Calculated properties

CHGNet 0.3.0 (machine-learned potential) predicts that KO3Br (R3m, no. 160) (-1% isotropic strain within the (0001) plane) has an E_strain of 0.318 meV per atom and a mean in-plane normal stress in the tension-positive convention of -0.274 GPa. DFT (PBEsol) predicts that ZrNb3O8 (I-42m, no. 121) (-1.5% isotropic strain within the (110) plane) has an E_strain of 11.18 meV per atom and a mean in-plane normal stress in the tension-positive convention of -0.623 GPa. MACE-MPA-0 (machine-learned potential) gives PbSi5 (P3m1, no. 156) (+1.2% strain applied along the [0001] axis) an E_strain of 1.020 meV per atom and a stress along the uniaxial loading direction (positive for tension) of 1.155 GPa. DFT (r2SCAN) predicts that nickelous oxide (NiO) (P4_2/mmc, no. 131) (+2% [100] uniaxial strain, lateral dimensions fixed) has an E_strain of 3.886 meV per atom and a stress along the uniaxial loading direction (positive for tension) of 6.267 GPa. PET-MAD-S 1.6 (machine-learned potential) predicts that orthorhombic zinc silicon nitride (-1% isotropic strain within the (010) plane) has an E_strain of 2.493 meV per atom and a mean in-plane normal stress in the tension-positive convention of -3.976 GPa. DFT (PBEsol) predicts that Al2Ga2Sb3P (P3m1, no. 156) (-1.5% isotropic strain within the (0001) plane) has an E_strain of 5.047 meV per atom and a mean in-plane normal stress in the tension-positive convention of -2.036 GPa. rVV10 gives Ge2Sb4SeTe7 (Cm, no. 8) (-2.4% [010] uniaxial strain, lateral dimensions fixed) an E_strain of 4.509 meV per atom and a stress along the uniaxial loading direction (positive for tension) of -1.925 GPa. DFT (r2SCAN) gives PtLi2C2 (P-3m1, no. 164) (+1% [11-20] uniaxial strain, lateral dimensions fixed) an E_strain of 0.145 meV per atom and a stress along the uniaxial loading direction (positive for tension) of 0.624 GPa. PET-OMat-S (machine-learned potential) gives rosiaite-type strontium metaantimonate (-1.2% isotropic strain within the (0001) plane) an E_strain of 3.669 meV per atom and a mean in-plane normal stress in the tension-positive convention of -3.287 GPa. DFT (PBEsol) predicts that NiPdFe2 (P4/mmm, no. 123) (+3% isotropic strain within the (001) plane) (remark: doubtful) has an E_strain of 18.56 meV per atom. MACE-MPA-0 (machine-learned potential) predicts that Na3AsS4 (P-421c) (+2.4% biaxial strain in the (100) plane) has an E_strain of 3.600 meV per atom and a mean in-plane normal stress in the tension-positive convention of 1.014 GPa. PET-MAD-S 1.6 (machine-learned potential) gives ZrHfSi2O8 (I-4, no. 82) (-2% strain applied along the [001] axis) an E_strain of 3.496 meV per atom and a stress along the uniaxial loading direction (positive for tension) of -5.876 GPa. DFT (PBE) predicts that TiZrBa2O6 (P4/mmm, no. 123) (+1.6% [001] uniaxial strain, lateral dimensions fixed) has an E_strain of 2.871 meV per atom and a stress along the uniaxial loading direction (positive for tension) of 4.138 GPa. PET-MAD-S 1.6 (machine-learned potential) predicts that CrNbTa2N4 (P3m1, no. 156) ((0001)-plane biaxial strain: +3.6%, cell clamped out of plane) has an E_strain of 43.91 meV per atom and a mean in-plane normal stress in the tension-positive convention of 14.55 GPa. EAM (force field) gives dimagnesium plumbide (Mg2Pb) (Fm-3m, no. 225) ((001)-plane biaxial strain: +1.5%, cell clamped out of plane) an E_strain of 2.444 meV per atom and a mean in-plane normal stress in the tension-positive convention of 0.821 GPa. PET-MAD-S 1.6 (machine-learned potential) gives Ti4C3N (Pm-3m) (+1.6% biaxial strain in the (001) plane) an E_strain of 8.770 meV per atom and a mean in-plane normal stress in the tension-positive convention of 8.468 GPa. PET-OMat-S (machine-learned potential) gives C15 NbCr2 (Fd-3m) (+1% biaxial strain in the (111) plane) an E_strain of 2.256 meV per atom and a mean in-plane normal stress in the tension-positive convention of 2.577 GPa. CHGNet 0.3.0 (machine-learned potential) gives baddeleyite-type titanium(IV) oxide (P2_1/c, no. 14) (under +4.5% shear between [001] and [010]) an E_strain of 1.736 meV per atom and a shear stress τ of 1.251 GPa. DFT (r2SCAN) predicts that rhombohedral Sb (R-3m) (+4.5% shear strain between [0001] and [1-100]) has an E_strain of 5.745 meV per atom and a shear stress τ of 1.270 GPa. PET-OMat-S (machine-learned potential) gives Ni6ZrHf (P-6m2, no. 187) (+3% [11-20] uniaxial strain, lateral dimensions fixed) an E_strain of 9.318 meV per atom and a stress along the uniaxial loading direction (positive for tension) of 7.253 GPa. DFT (PBEsol) predicts that SnCsI2Br perovskite (P4/mmm, no. 123) (-1% strain applied along the [100] axis) (remark: doubtful) has an E_strain of 0.713 meV per atom. PET-OMAD-S (machine-learned potential) gives 2H delafossite copper indium oxide (under +3.6% shear between [11-20] and [0001]) an E_strain of 0.874 meV per atom and a shear stress τ of 0.625 GPa. PET-OMat-S (machine-learned potential) gives AgNi4Er (F-43m, no. 216) (-1.5% isotropic strain within the (001) plane) an E_strain of 4.446 meV per atom and a mean in-plane normal stress in the tension-positive convention of -3.494 GPa. MACE-MPA-0 (machine-learned potential) predicts that Zn4SSe2Te (Pmm2, no. 25) (+2% [100] uniaxial strain, lateral dimensions fixed) has an E_strain of 2.731 meV per atom and a stress along the uniaxial loading direction (positive for tension) of 1.756 GPa. PET-MAD-S 1.6 (machine-learned potential) predicts that Si6Ge3CSn2 (Cm) (-2.25% biaxial strain in the (001) plane, other dimensions held) has an E_strain of 13.16 meV per atom and a mean in-plane normal stress in the tension-positive convention of -4.660 GPa. SevenNet-0+D3(BJ) (machine-learned potential) predicts that a freestanding sheet of plumbous oxide (PbO) (uniaxial strain of +2% parallel to the shortest primitive vector, no Poisson relaxation) has an E_strain of 2.024 meV per atom and a 2D uniaxial stress σ (positive in tension) of 0.965 N/m. CHGNet 0.3.0 (machine-learned potential) gives TaPO5 (C2/c, no. 15) (-3.6% isotropic strain within the (100) plane) an E_strain of 17.81 meV per atom and a mean in-plane normal stress in the tension-positive convention of -5.955 GPa. DFT (PBE) gives a freestanding sheet of zinc(II) chloride (ZnCl2) (both in-plane lattice constants changed by -2%) an E_strain of 6.276 meV per atom and an average in-plane stress (tensile positive) of -1.245 N/m. GFN1-xTB (tight binding) predicts that AlGaAsP (Pm, no. 6) (-4.5% [010] uniaxial strain, lateral dimensions fixed) has an E_strain of 18.50 meV per atom and a stress along the uniaxial loading direction (positive for tension) of -6.254 GPa. DFT (PBE) gives LaYAl2O6 (R32) (+0.5% biaxial strain in the (0001) plane) an E_strain of 0.627 meV per atom and a mean in-plane normal stress in the tension-positive convention of 2.173 GPa. Stillinger-Weber (force field) gives ZnCdSeS (Pmm2, no. 25) (-3% isotropic strain within the (001) plane) an E_strain of 14.68 meV per atom and a mean in-plane normal stress in the tension-positive convention of -3.329 GPa. BLYP predicts that a freestanding sheet of PtSnS4 (uniaxially strained by +3% along a shortest lattice vector) has an E_strain of 7.792 meV per atom and a 2D uniaxial stress σ (positive in tension) of 2.143 N/m.